Calculated properties

| Formula | System | Theory | Remark | Binding energy E_b of the hafnium 4f7/2 level with respect to the vacuum level of the surface without adsorbates (calibrated to one measured line) [eV] |
|---|---|---|---|---|
| monoclinic HfO2(-111) fluorinated to 18.3 F atoms/nm² | surface Hf atom (bonded to 4 O and 4 F; 2.4 Å below the adsorbate-free surface's top heavy atom; one of 3 alike) beside intact adsorbed Sn(NMe2)4, at a coverage of 0.76/nm² | r2SCAN ΔSCF on r2SCAN+rVV10 geometries | its lab check passed, but had no case like this; the surface is metastable, as it has a lower form; its calibration, in a metal, may not carry over; a bond of the surface opens; less sure for a transition metal in a compound | 24.61 |